With r2SCAN+SOC, we obtain for CoCdS2 (P-4m2) (remark: not the ground state) a mean electron mass of 0.97 m_e.

Calculations on SrAg2S2 (I41/amd) with GGA-PBEsol yield a mean electron mass of 0.23 m_e.